Simulation summary

With AMSET without the carriers' screening of phonons (r2SCAN's bands fitted to HSE06's, with spin-orbit coupling), we obtain for hexagonal ordered GeTe0.5Se0.5 (P6_3mc, #186) (temperature: 600, bands: hse06, carriers: holes, doping: 19) an AMSET hole mobility along the second-best axis at 600 K of 84 cm²/(V s), a POP share of the total hole scattering rate at 600 K (pure crystal) of 89 %, a Fröhlich scattering rate for holes in the pristine material at 600 K of 42.0 per ps, a p-type conductivity at p = 10¹⁹ cm⁻³ and 600 K (AMSET) of 105 S/cm and a thermoelectric power from AMSET for 10¹⁹ holes/cm³ at 600 K of 306 μV/K.